[DFT (LDA)] Pca2₁ HfO2 with 6.25% In on cation sites, compensated by vacancies on 1.56% of O sites, biaxially strained (0%) (001) film, single Hf30In2O63 SQS, coherent polarization reversal, O-crossing path through Pbcm (cation planes traversed) (remark: the same calculation in r2SCAN+rVV10 missed its lab check; real films switch at far lower fields): Ec (intrinsic, max. path slope, forward) = 21.7 MV/cm, homogeneous-switching coercive field from the path's steepest slope, backward = 19.6 MV/cm
[DFT (LDA)] Pca2₁ HfO2 with 6.25% La on cation sites, compensated by vacancies on 1.56% of O sites, (001)-oriented film at 0% epitaxial strain, biaxial, one Hf30La2O63 special quasirandom structure, uniform switching in which polar layers become spacers and vice versa (remark: the same calculation in r2SCAN+rVV10 missed its lab check; real films switch at far lower fields): Ec (intrinsic, max. path slope, forward) = 20.0 MV/cm, homogeneous-switching coercive field from the path's steepest slope, backward = 9.4 MV/cm
[r2SCAN+rVV10] scandium-doped wurtzite ZnO (12.5% of the cation sites) with 6.25% compensating cation vacancies, zero external stress, single Zn39Sc6O48 SQS cell, concerted ferroelectric switching via layered hexagonal geometry (remark: this method missed its lab check; real films switch at far lower fields): Ec (intrinsic, max. path slope, forward) = 7.9 MV/cm, homogeneous-switching coercive field from the path's steepest slope, backward = 4.9 MV/cm
[DFT-PBEsol] calcium- and zirconium-codoped wurtzite GaN, with 8.33% and 8.33% of cation sites occupied, respectively, ε = +2% (biaxial), (0001) film, Ga40Ca4Zr4N48 SQS supercell, collective wurtzite-to-wurtzite inversion via the layered-hexagonal geometry (remark: the same calculation in r2SCAN+rVV10 missed its lab check; real films switch at far lower fields): Ec (intrinsic, max. path slope, forward) = 26.4 MV/cm, homogeneous-switching coercive field from the path's steepest slope, backward = 25.7 MV/cm
[DFT (r2SCAN)] gallium-doped wurtzite ZnO (4.17% of the cation sites) with 2.08% compensating cation vacancies, zero external stress, single Zn45Ga2O48 SQS cell, concerted ferroelectric switching via layered hexagonal geometry (remark: the same calculation in r2SCAN+rVV10 missed its lab check; real films switch at far lower fields): Ec (intrinsic, max. path slope, forward) = 17.9 MV/cm, homogeneous-switching coercive field from the path's steepest slope, backward = 16.7 MV/cm
[DFT-PBEsol] ferroelectric Pca21-phase ZrO2 with uncompensated V_O (3.12% of O sites), biaxially strained (+2%) (111) film, Zr32O62 cell, single-domain polarization reversal passing through the tetragonal phase (remark: the same calculation in r2SCAN+rVV10 missed its lab check; real films switch at far lower fields): Ec (intrinsic, max. path slope, forward) = 9.8 MV/cm, homogeneous-switching coercive field from the path's steepest slope, backward = 8.8 MV/cm
[DFT (r2SCAN)] Pca2₁ Hf0.5Zr0.5O2 with 3.12% Zn on cation sites, compensated by vacancies on 1.56% of O sites, Zr16Hf15ZnO63 SQS (one configuration), (111) film strained biaxially by -2%, collective polarization reversal, o-t-o path (remark: the same calculation in r2SCAN+rVV10 missed its lab check; the tetragonal structure is distorted; real films switch at far lower fields): Ec (intrinsic, max. path slope, forward) = 12.6 MV/cm, homogeneous-switching coercive field from the path's steepest slope, backward = 8.0 MV/cm
[r2SCAN+rVV10] polar orthorhombic (Pca21) HfO2 with Sc on 12.5% of the cation sites and Mo on 6.25% of the cation sites, stress-free, one quasi-random Hf26Sc4Mo2O64 cell, uniform polarization reversal with the polar and spacer layers swapping roles (remark: this method missed its lab check; another path to the same state is lower; real films switch at far lower fields): Ec (intrinsic, max. path slope, forward) = 11.5 MV/cm, homogeneous-switching coercive field from the path's steepest slope, backward = 13.4 MV/cm
[DFT (r2SCAN)] zinc- and tungsten-codoped wurtzite GaN, with 12.5% and 4.17% of cation sites occupied, respectively, zero external stress, single Ga40Zn6W2N48 SQS cell, concerted ferroelectric switching via layered hexagonal geometry (remark: the same calculation in r2SCAN+rVV10 missed its lab check; real films switch at far lower fields): Ec (intrinsic, max. path slope, forward) = 30.5 MV/cm, homogeneous-switching coercive field from the path's steepest slope, backward = 30.9 MV/cm
[r2SCAN+rVV10] polar orthorhombic (Pca21) HfO2 with Sc on 6.25% of the cation sites and compensating vacancies on 1.56% of the O sites, (111) film at -2% biaxial strain, one quasi-random Hf30Sc2O63 cell, uniform polarization reversal with oxygen crossing the cation planes, through Pbcm (remark: this method missed its lab check; real films switch at far lower fields): Ec (intrinsic, max. path slope, forward) = 19.3 MV/cm, homogeneous-switching coercive field from the path's steepest slope, backward = 19.0 MV/cm
[DFT (r2SCAN)] La,Ta-codoped polar orthorhombic Hf0.5Zr0.5O2 (Pca2₁) with 6.25% La and 6.25% Ta on the cation sites, biaxially strained (-2%) (001) film, single Hf14Zr14La2Ta2O64 SQS, coherent polarization reversal, O-crossing path through Pbcm (cation planes traversed) (remark: the same calculation in r2SCAN+rVV10 missed its lab check; real films switch at far lower fields): Ec (intrinsic, max. path slope, forward) = 16.4 MV/cm, homogeneous-switching coercive field from the path's steepest slope, backward = 15.0 MV/cm
[r2SCAN+rVV10] polar orthorhombic (Pca21) ZrO2 with Ga on 6.25% of the cation sites and compensating vacancies on 1.56% of the O sites, (001) film at -1% biaxial strain, one quasi-random Zr30Ga2O63 cell, uniform polarization reversal with oxygen crossing the cation planes, through Pbcm (remark: this method missed its lab check; real films switch at far lower fields): Ec (intrinsic, max. path slope, forward) = 14.3 MV/cm, homogeneous-switching coercive field from the path's steepest slope, backward = 11.6 MV/cm